Computed values

transition-state theory with Eckart tunneling on CCSD(T)//ωB97X-D3(BJ) run on bimolecular gas-phase exchange TaH(CH3)2Cl2 + AlH3 → TaH2(CH3)Cl2 + AlH2(CH3) (remark: not checked against measurements; overstated, as the saddle lies below the reactants; its basis overbinds saddles with such heavy atoms, so the barrier is probably too low) finished: log₁₀[k_∞(100 °C)/(cm³ molec⁻¹ s⁻¹)] = -9.7, log₁₀[k_∞(200 °C)/(cm³ molec⁻¹ s⁻¹)] = -10.2, log₁₀[k_∞(300 °C)/(cm³ molec⁻¹ s⁻¹)] = -10.8, log₁₀[k_∞(400 °C)/(cm³ molec⁻¹ s⁻¹)] = -11.2
optB88-vdW//rev-vdW-DF2 run on Ta(CH3)3Cl2 adsorbed on Al-terminated Al3Ta(110) precovered with 3.6 CH3CH(CH2)CH3 per nm², 1.4 nm² cell (remark: the same calculation in rev-vdW-DF2 missed its lab check on clean surfaces) finished: adsorption energy E_ads (negative = bound) = -0.70 eV
r2SCAN+rVV10//rev-vdW-DF2 run on Si3H8(ads) → SiH3SiH2(ads) + SiH3(ads) on Si-terminated TiSi2(111) (C54 phase) precovered with 5.9×10¹⁴ I atoms/cm², A = 1.36 nm² (remark: the same calculation in rev-vdW-DF2 missed its lab check on clean surfaces' barriers; the layer rearranges into a higher form than its reference, and a lower one may exist; the surface itself rearranges; the layer has a lower arrangement that the search missed) finished: reverse barrier referenced to the products adsorbed separately = 1.53 eV
RPBE//r2SCAN+rVV10 run on 2×1 reconstruction of the clean Si(001) surface, reaction AsH2C(CH3)3(g) → AsHC(CH3)3* + H* (dissociative adsorption) at neighbouring atoms of two dimers in one row (bare Si and bare Si), surface supercell of 2.36 nm² (remark: not checked against measurements) finished: adsorption energy prior to reaction, negative for binding = -0.47 eV
RPBE//rev-vdW-DF2 run on AlH(Me-amd) adsorbed on Al-terminated NiAl(100), Me-amd: N,N'-dimethylacetamidinate (remark: the same calculation in rev-vdW-DF2 missed its lab check) finished: formation energy referenced to solid Al and gas-phase CH4, NH3 and H2 = 3.42 eV
HISS + transition-state theory with r2SCAN prefactors run on hydrogen interstitial defect in amorphous In-Ga-Zn oxide of metal composition In:Ga:Zn = 1:4:1, independent structural model 5 with 174 atoms (remark: a learned potential made the glass; the activation energy is too high, to judge by measurements) finished: log10 D (cm²/s) at 100 °C, q = +1 = -21.3, log10 D (cm²/s) at 200 °C, q = +1 = -17.0, log10 D (cm²/s) at 300 °C, q = +1 = -14.1, log10 D (cm²/s) at 400 °C, q = +1 = -12.1
r²SCAN run on Co at the Al site of the Σ3 (112) symmetric tilt grain boundary about [1-10] in L1₂ Al3Sc, 1.22 solute atoms/nm² (remark: the functionals differ on the solute's moment) finished: magnetic moment of the Co solute = 1.21 Bohr magnetons
r²SCAN run on hydrogen interstitial defect in amorphous In-Sn-Zn oxide of metal composition In:Sn:Zn = 4:1:1, charge +1 (hydroxyl), O–Zn bond length 2.08 Å, O–In 2.16 and 2.36 Å, H to next O 1.91 Å (remark: a learned potential made the glass; this method's wavenumbers just missed their lab check) finished: calculated harmonic O-H stretch frequency = 3555 cm⁻¹, R_O-H = 0.973 Å, Bader charge of H = 0.59 e
LAK ΔSCF on r2SCAN geometries run on a-InGaZnO4 (cooling rate 3 K/ps), metal atom (of those within 4 Å) whose 1s level changes most at interstitial H (charge +1) (remark: not checked against measurements; a learned potential made the glass; without the cell's charged background, about 0.2 eV higher per unit of positive charge; some sites include a lasting rearrangement of the glass) finished: ΔE_B(Ga 2p) relative to the Ga average in the defect-free film (mean of 8 sites where the atom is Ga) = 0.03 eV, lower end of the range of Ga 2p binding-energy shifts ΔE_b at 8 Ga sites (zero at the Ga mean of the film without defects) = -0.55 eV, Ga 2p core-level binding energy shift relative to the Ga average in the defect-free film (maximum over 8 sites where the atom is Ga) = 0.49 eV, ΔE_B(In 3d) relative to the In average in the defect-free film (mean of 18 sites where the atom is In) = 0.21 eV, lower end of the range of In 3d binding-energy shifts ΔE_b at 18 In sites (zero at the In mean of the film without defects) = -0.12 eV, In 3d core-level binding energy shift relative to the In average in the defect-free film (maximum over 18 sites where the atom is In) = 0.63 eV
RPBE on rescaled r2SCAN geometries run on Au (Fm-3m), vacancy-trapped fluorine, F in 12-fold Au coordination (remark: not checked against measurements; it has a very soft mode at the vacancy, so its vibrations are rough) finished: zero-point-corrected vacancy binding energy E_bind of interstitial F (ZPE from r2SCAN, positive when binding is favorable) = 1.22 eV
rev-vdW-DF2 run on bare Ir(111), ordered monolayer of the phosphonic acid C12H11O3P (R-PO(OH)2 → RPO3H* + ½ H2, R = biphenyl-4-yl), 3.93 molecules per nm², 2 per cell (remark: not checked against measurements) finished: substrate workfunction (WF) before SAM deposition = 5.80 eV
r2SCAN+rVV10 run on β-Ga2O3 (010) surface without adsorbates, surface O atom (bonded to H and 2 Ga; donating an H bond to O; 0.1 Å below the adsorbate-free surface's top heavy atom; one of 2 alike) beside reacted H2O2 (split into O2 (on Ga) and 2 × H (on O)), coverage = 0.73/nm2 (remark: the surface is metastable, as it has a lower form; other products may be lower) finished: bond distance R(O–H) = 0.98 Å, length of the shortest oxygen–gallium bond = 1.88 Å, maximum O–Ga bond length = 1.94 Å, H···O distance of the donated hydrogen bond = 1.86 Å
PBE0-D3(BJ)//ωB97X-D3(BJ) run on Ti(CH3)Cl3 + CH3 → Ti(CH2)Cl3 + CH4 (abstraction, gas phase) (remark: the same calculation in ωB97M-V missed its lab check on activation energies) finished: ΔH‡(298 K) relative to separated reactants on the doublet surface = 17.9 kJ mol⁻¹
rev-vdW-DF2 run on bilayer of GaSe-type GaInSe2 (Se-In-Ga-Se from the bottom) on ZrSe2 in AbC BaaB stacking, stacking listed bottom to top, anions in uppercase, layers strained to a common in-plane lattice constant (remark: not checked against measurements) finished: electrostatic potential difference (vacuum above minus vacuum below) = 211.1 mV, interlayer shear mode of rigid layers = 10.6 cm⁻¹, layer-breathing phonon frequency with the layers treated as rigid = 27.2 cm⁻¹
harmonic transition-state theory on rev-vdW-DF2 run on reaction Al(C2H5)2(EtCp)* → Al(C2H5)2* + (EtCp)* on Al/Co-terminated CoAl(110) (remark: this method missed its lab check on barriers; an adsorbate's ring lies on the surface, and has nearly left its metal) finished: log10 of the rate constant of the forward reaction in s⁻¹ at 200 °C = 8.3, log10 of the rate constant of the forward reaction in s⁻¹ at 300 °C = 9.3, log10 of the rate constant of the forward reaction in s⁻¹ at 400 °C = 10.1
r²SCAN run on non-crystalline In-Ga oxide of metal composition In:Ga = 2:1, O atom (bonded to 4 In; 3.73 Å from the defect) at interstitial H (charge -1; as a hydroxyl; nearest metals In at 2.4 Å, In at 2.5 Å, In at 2.5 Å, In at 2.6 Å and Ga at 3.0 Å) (remark: not checked against measurements; a learned potential made the glass; metals trap two of the electrons, and in HSE06 such forms are almost never as stable as charge +1; includes a lasting rearrangement of the glass; without the cell's charged background, about 0.2 eV higher per unit of positive charge; with the core hole its sign may differ) finished: initial-state chemical shift of the O 1s binding energy from its mean in the defect-free film = 0.00 eV, O 1s BE shift (initial state only, same atom, defective minus pristine) = 0.23 eV
r2SCAN-D4/SMD//B3LYP-D4 with no outer waters run on the aqueous equilibrium [In(H3SiO4)(H2O)5]²⁺ + H3SiO4⁻ ⇌ [In(H3SiO4)2(H2O)5]⁺, ligand, in any protonation state: silicate (remark: the same calculation in ωB97M-V/SMD missed its lab check; the method's mean absolute error on like measurements is 10.1 log units) finished: binding constant expressed as log10 K at 25 °C = 11.6
r²SCAN run on monoclinic ZrO2 (P21/c), Al on Zr's site next to Si on Zr's site, charge -1 (remark: such values missed their lab check) finished: initial-state O 1s core-level binding energy shift relative to the pristine crystal for an atom 0.9 Å from the defect center = 0.09 eV, initial-state O 1s core-level binding energy shift relative to the pristine crystal for an atom 1.9 Å from the defect center = -0.46 eV, initial-state O 1s core-level binding energy shift relative to the pristine crystal for an atom 2.2 Å from the defect center = -0.46 eV, initial-state O 1s core-level binding energy shift relative to the pristine crystal for an atom 2.5 Å from the defect center = 0.26 eV, initial-state O 1s core-level binding energy shift relative to the pristine crystal for an atom 2.6 Å from the defect center = -0.50 eV, initial-state O 1s core-level binding energy shift relative to the pristine crystal for an atom 2.7 Å from the defect center = -0.47 eV
r2SCAN+rVV10 run on CaMgSi2O6 glass, reaction Si-O + NH3 → Si-NH2 + H-O of one molecule with one Si-O bond, at a 1.68 Å Si–O bond taken as representative, attacked Si coordinated to 4 O, leaving O to 2 Si and 1 Mg at angles of 96° and 126° to the bond, IS with the molecule adjacent (remark: a learned potential made the glass; other bonds change too) finished: atoms-in-molecules (AIM) charge on the Si undergoing attack = 3.21 e, partial charge (Bader) on the leaving O = -1.66 e, Bader charge on the N atom of the molecule = -1.37 e, net Bader charge on the transferring H = 0.48 e
HSE06 run on cubic Y2O3, V_Y-Si_Y associate, charge -1, spin 1/2, on the Y site with 6 O at a mean 2.28 Å and the Y site with 6 O at a mean 2.28 Å, about C1 symmetry, nucleus: O with 2 Y at 2.19 to 2.21 Å, with the most spin (remark: this charge is never the stable one) finished: ¹⁷O isotropic hyperfine coupling constant = -37.5 MHz, axial component of the ¹⁷O hyperfine tensor, (A∥ − A_iso)/2 = -129 MHz, C_Q(¹⁷O) = -16.0 MHz, η_Q = 0.04, local spin population from Voronoi analysis = 0.900 electrons, local s-channel spin population (PAW-sphere projection) = 0.011 electrons
HISS run on hexagonal GaN, H_i-F_i associate, spin magnetic moments of 0 and 1 μB in charge states +2 and +1, respectively (remark: the same atoms are lower as another defect; a lower electronic state was found; it has rearranged away from the named sites; such values missed their lab check) finished: Franck–Condon shift d_FC in charge state +2, from the geometry of charge state +1 = 3.20 eV
ωB97M-V/SMD//B3LYP-D4 run on wet chemical oxidation of the Ge-Si bond in SiGe (cluster model Ge(SiH3)3-SiH3) by ClO⁻ in water, 3 more waters included explicitly, 1 mol dm⁻³ etchant, oxidation proceeds stepwise (remark: this method missed its lab check; only the oxidant's O transfer was searched, and its Cl transfer may be much faster; ωB97M-V's barriers for Ge and SiGe are far above those from measured etch rates) finished: Gibbs free energy barrier at 25 °C (largest rise from the reactants or any preceding minimum) = 51.6 kJ mol⁻¹, lg(k/s⁻¹) per bond from Eyring theory at 25 °C and c(etchant) = 1 mol/L = 3.8, base-10 logarithm of the second-order rate constant per bond in L/(mol·s) from the Eyring equation at 25 °C and infinite dilution = 3.8
r2SCAN+rVV10 with HSE06 band edges run on gamma-InSe (R3m), interstitial Pd, with the pure elements as reservoirs (remark: a lower state may be missing; not checked against measurements) finished: defect formation energy E^f for a mid-gap Fermi level = 0.26 eV, lowest-formation-energy charge state at midgap = 0.00 e
r²SCAN run on amorphous indium gallium zinc oxide with an atomic ratio of In:Ga:Zn = 2:3:1, Ga atom (neighbours O at 1.82, 1.82, 1.85 and 1.88 Å; nearest metal Zn at 2.95 Å; 2.29 Å from the defect) at interstitial H (charge +1; as a hydroxyl; nearest metals Ga at 2.3 Å, Ga at 2.5 Å, Ga at 2.5 Å, Ga at 2.9 Å and Zn at 3.0 Å) (remark: not checked against measurements; a learned potential made the glass; includes a lasting rearrangement of the glass; without the cell's charged background, about 0.2 eV higher per unit of positive charge; with the core hole its sign may differ) finished: initial-state chemical shift of the Ga 1s binding energy from its mean in the defect-free film = 0.46 eV, Ga 1s BE shift (initial state only, same atom, defective minus pristine) = 0.35 eV
transition-state theory on RPBE with r2SCAN+rVV10's prefactor run on a single Bi adatom on Cu(100) (remark: the same calculation in r2SCAN+rVV10 missed its lab check on barriers) finished: adatom hop rate per path along the easy diffusion direction at 25 °C = 6300 s⁻¹, adatom hop rate per path along the easy diffusion direction at 100 °C = 310000 s⁻¹, adatom hop rate per path along the easy diffusion direction at 250 °C = 2.7e+07 s⁻¹, adatom hop rate per path along the easy diffusion direction at 400 °C = 3.1e+08 s⁻¹
HSE06 run on hexagonal La2O3 (P-3m1), Co_La defect, charge 0, spin 2, about Cs symmetry, nucleus: O with 1 Co at 1.95 Å and 3 La at 2.48 to 2.53 Å, 1.95 Å from the atom with the most spin finished: ¹⁷O isotropic hyperfine coupling constant = -11.2 MHz, axial component of the ¹⁷O hyperfine tensor, (A∥ − A_iso)/2 = 3.13 MHz, C_Q(¹⁷O) = -2.73 MHz, η_Q = 0.37, local spin population from Voronoi analysis = 0.143 electrons, local s-channel spin population (PAW-sphere projection) = 0.006 electrons
LAK on r2SCAN geometries run on amorphous In-Zn oxide (In:Zn = 2:1), O atom (bonded to 2 In and 2 Zn; 3.29 Å from the defect) at an O vacancy (charge 0; the missing O was bonded to 1 In and 3 Zn; nearest metals Zn at 1.9 Å, In at 2.2 Å, Zn at 2.3 Å, Zn at 2.3 Å and In at 3.3 Å) (remark: such values missed their lab check; a learned potential made the glass; includes a lasting rearrangement of the glass) finished: ¹⁷O C_Q = 1.49 MHz
r²SCAN run on monolayer of MoS2, then modified (S replaced by 2 O: 2.9 per nm²), recoil ejection of MoO from the surface, kick along the outward normal to the group MoO as a whole, which has 1 Mo-S and 3 Mo-O bonds to the surface and whose Mo lies 1.53 Å below the highest atom, 1.40 nm² cell at 0 K finished: pre-recoil average Bader net charge of the sulfur atoms bonded to it = -0.69 e
optB88-vdW on rev-vdW-DF2 geometries run on (111) face of bare platinum, ordered monolayer of the phosphonic acid C2H7O3P (R-PO(OH)2 → RPO3H* + ½ H2, R = ethyl), grafting density 4.28 molecules/nm², 2 per simulation cell (remark: this kind of calculation missed its lab check; such changes were mostly too negative; noisy by about 0.05 eV) finished: work function shift ΔΦ on coating = -2.03 eV
r²SCAN run on c-BP, Br_P defect finished: unpaired-spin count for q = +2 = 0.0, unpaired-spin count for q = +1 = 1, unpaired-spin count for q = 0 = 0.0, local magnetic moment on the Br atom in charge state +1, within its PAW sphere = 0.04 Bohr magnetons
LDA run on perovskite-type BaTiO3 in which yttrium replaces 2 of the barium atoms and aluminum replaces 2 of the titanium atoms in 8 formula units, single SQS, zero stress, space group Cm, pseudocubic a ≤ b ≤ c (remark: not checked against measurements; includes local shifts around the defects) finished: mean Ti polar displacement ⟨u_a⟩ = 0.015 Å, mean polar off-centring of titanium along the b axis = 0.015 Å, polar displacement parallel to c averaged over titanium sites = 0.115 Å
r²SCAN run on polar orthorhombic (Pca21) ZrO2 with Y on 12.5% of the cation sites and W on 6.25% of the cation sites, zero pressure, single Zr26Y4W2O64 SQS realization, uniform (no nucleation or domain walls) switching through the tetragonal phase (remark: the same calculation in r2SCAN+rVV10 missed its lab check; the tetragonal structure is distorted; real films switch at far lower fields) finished: ideal coercive field from the steepest point of the switching energy profile, forward = 7.3 MV/cm, intrinsic coercive field from the maximum slope of the switching path, backward = 8.5 MV/cm